r²SCAN molecular dynamics run on fluorinated monoclinic HfO2(-111) surface with 18.3 F atoms per nm², one impact of a neutral 50 eV Kr atom, incident along the normal, aimed at a point 0.1 Å from the highest Hf atom, on a line that passes 0.54 Å from F 1.8 Å above the top and 0.10 Å from Hf at the top, slab at 0 K, depths below the host's highest atom, negative above it (remark: one trajectory, not a mean) finished: potential energy change at 1.2 fs = -0.01 eV, potential energy change at 7.3 fs = 0.16 eV, potential energy change at 13.4 fs = 1.91 eV, potential energy change at 19.8 fs = 9.20 eV, potential energy change at 27.6 fs = 8.61 eV, potential energy change at 36.5 fs = 16.87 eV
r²SCAN molecular dynamics run on clean Al(110) + 4.4 Cl/nm², recoil ejection of Al from the surface, kick along the outward normal to the Al atom, which has 7 Al-Al and 2 Al-Cl bonds to the surface and lies 2.12 Å below the highest atom, 0.90 nm² cell at 0 K, one trajectory after a recoil of 10.26 eV finished: potential energy change at 86.51 fs = 6.02 eV, potential energy change at 106.32 fs = 7.13 eV, potential energy change at 123.97 fs = 7.96 eV, potential energy change at 147.08 fs = 8.30 eV
r²SCAN molecular dynamics run on Si(100)-(2×1) with one NH2–H pair on every dimer, NH2 all on the same side of the row, recoil ejection of Si from the surface, kick along the outward normal to the Si atom, which has 4 Si-Si bonds to the surface and lies 3.49 Å below the highest atom, 1.18 nm² cell at 0 K, one trajectory after a recoil of 13.48 eV finished: potential energy change at 5.71 fs = 1.62 eV, potential energy change at 12.06 fs = 4.30 eV, potential energy change at 18.11 fs = 5.43 eV, potential energy change at 26.26 fs = 6.52 eV, potential energy change at 34.95 fs = 7.21 eV, potential energy change at 45.81 fs = 7.64 eV